Calculated properties

amorphous In-Ga-Zn oxide (In:Ga:Zn = 1:1:2), O vacancy holding one H (charge 0; as H on metal; the missing O was bonded to 2 Ga and 1 Zn; nearest metals In at 1.9 Å, Zn at 2.2 Å, Ga at 2.7 Å, In at 3.0 Å and Ga at 3.1 Å) by LAK on r2SCAN geometries (remark: not checked against measurements; a learned potential made the glass; it may ionize in a larger cell; this form is never the stable one in HSE06) => standard deviation of the whole ESR pattern from In, Ga and H hyperfine splittings 427.5 mT, standard deviation of the whole ESR pattern from In, Ga and H hyperfine splittings (without the nucleus that adds most) 8.0 mT, participation ratio of the spin (as a share of a cell of about 160 atoms) 0.040
clean Au(111), ordered monolayer of the thiol C11H24S (R-SH → RS* + ½ H2, R = undecyl), Γ = 5.49 molecules nm⁻², 2/cell by r2SCAN+rVV10 on rev-vdW-DF2 geometries (remark: not checked against measurements; without the metal adatoms that real thiolates bind; without the herringbone reconstruction) => reaction energy per molecule (from the uncoated surface and the gas, negative if favourable) -1.37 eV
SiHF* → SiH* + F* step on the Si-terminated RhSi(011) slab (MnP prototype, axes b < a < c) by optB88-vdW//rev-vdW-DF2 (remark: not checked against measurements) => reaction energy (each species adsorbed separately) -0.01 eV
an isolated pair of neutral As and Se atoms, lowest electronic state found, relative to the separate atoms by scalar-relativistic CCSD(T) (remark: not checked against measurements) => interaction energy (0.7 Å apart) 567.8 eV, interaction energy (0.8 Å apart) 325.4 eV, interaction energy (0.9 Å apart) 196.9 eV, interaction energy (1 Å apart) 124.2 eV, interaction energy (1.1 Å apart) 80.06 eV, interaction energy (1.2 Å apart) 51.53 eV
clean amorphous InGaZnO4 surface, O atom (bonded to C and Si; O-C 1.42 Å, O-Si 1.64 Å) of intact adsorbed Si(OEt)4, surface concentration Γ = 0.86 nm⁻² by r2SCAN ΔSCF on r2SCAN+rVV10 geometries (remark: its lab check passed, but had no case like this; one small patch, and a learned potential made the glass; at best metastable, as a reacted form is lower) => core-level O 1s binding energy (from the vacuum level of the adsorbate-free surface, calibrated to one measured line) 537.62 eV, core-level O 1s binding-energy shift (relative to the substrate's own line) 1.58 eV, initial-state part of the O 1s shift (relative to the substrate's own line) 0.05 eV, final-state (screening) part of the O 1s shift (relative to the substrate's own line) 1.53 eV
clean Mo(110), reaction MoCl5 → MoCl4* + Cl* at a full inhibitor layer of methanesulfonic acid (bound by MeSO3H → CH3SO3* + ½ H2; 5.9 per nm²), 1.54 nm² supercell by rev-vdW-DF2//r2SCAN+rVV10 (remark: not checked against measurements; the inhibitors move aside, over an unknown barrier) => transition-state energy (relative to the separated reactants) 1.78 eV, reaction energy (from the separated reactants to the adsorbed products) 0.63 eV
the reaction Al(acac)(CH3)* → Al(acac)* + CH3* on Cu(111), acac: acetylacetonate by harmonic transition-state theory on optB88-vdW//rev-vdW-DF2 (remark: the same calculation in rev-vdW-DF2 missed its lab check on barriers) => log10 of the forward rate constant in s⁻¹ (200 °C) -0.7, log10 of the forward rate constant in s⁻¹ (300 °C) 1.6, log10 of the forward rate constant in s⁻¹ (400 °C) 3.1, log10 of the backward rate constant in s⁻¹ (300 °C, per site at unit coverages) 10.1
Co(CO)2 + H⁻ channel of DEA to gaseous CoH(CO)2 by r2SCAN-D4//ωB97X-D3(BJ) (remark: not checked against measurements; the double hybrid and the other functionals disagree) => thermochemical threshold energy at 0 K 1.51 eV
α-AlF3(01-12) carrying one AlF3 adspecies, reaction Al* + 3 F* + 3 Hacac(g) → Al(acac)3(g) + 3 HF(g) at the added Al atom (originally bonded to 5 F), 1.92 nm² surface cell by rev-vdW-DF2//r2SCAN+rVV10 (remark: r2SCAN+rVV10 missed its lab check on which materials etch) => overall reaction energy per atom removed 1.95 eV
H atom transfer from adsorbed SiHBr2 to the Si-terminated Mo3Si(110) surface, leaving SiBr2* by rev-vdW-DF2 => Si-H distance in the transition state (breaking bond) 2.59 Å, magnitude of the transition state's imaginary frequency (rigid slab) 234 cm-1, net Bader charge on the adsorbate in the transition state -0.68 e, zero-point correction to the forward barrier -0.07 eV
strained Si(001)-2x1:H (−3.0% in-plane, negative for compression), reaction Ge2H6(g) + H* → GeH3* + GeH4(g) (exchange with a surface group; the two bonds swap partners) at a surface Si atom, 2.22 nm² surface cell by HSE06-D3(BJ)//r2SCAN+rVV10 (remark: not checked against measurements; a lower path may exist) => activation barrier (from the adsorbed state) 2.72 eV, transition-state energy (relative to the separated reactants) 2.23 eV, reverse barrier (from the adsorbed products) 2.74 eV, overall barrier (largest rise from any state to a later one, desorption included) 2.72 eV
gas-phase reaction between RuF5 and atomic H yielding RuF4 and HF by abstraction by ωB97M-V//ωB97X-D3(BJ) => Eckart tunneling factor at the highest transition state (100 °C) 1, Eckart tunneling factor at the highest transition state (200 °C) 1, Eckart tunneling factor at the highest transition state (300 °C) 1, Eckart tunneling factor at the highest transition state (400 °C) 1
trinickel aluminide (space group Pm-3m), one H atom captured by the Ni monovacancy, H adjacent to 5 Ni, relative to the vacancy-free host and H2 gas, pure Ni as reservoir for the removed Ni by r2SCAN+rVV10 on rescaled r2SCAN geometries (remark: not checked against measurements; run without spin, though r2SCAN would give the crystal moments) => solution energy (without zero-point energy) 0.98 eV, solution energy (with zero-point energy from r2SCAN) 1.00 eV
reaction HCl + Si(OH)3(OGa(OH)2(H2O)) → Si(OH)4 + GaCl(OH)2(H2O) in aqueous solution, 1 molar in pure water, molecules treated as undissociated, explicit solvent omitted by ωB97M-V/SMD//B3LYP-D4 (remark: checked against only a few measurements) => Gibbs energy of reaction at 25 °C -53.7 kJ/mol, electronic energy of reaction -45.4 kJ/mol
interstitial Li in amorphous AlN, charge state +1, averaged over cells by r2SCAN+rVV10 on r2SCAN geometries (remark: not checked against measurements; a learned potential made the glass) => barrier to migrate 10 Å from its lowest site 2.00 eV
the gas-phase dissociation SeOBr → SeO + Br by CCSD(T)//ωB97X-D3(BJ) (remark: not checked against measurements) => bond dissociation energy at 0 K 1.74 eV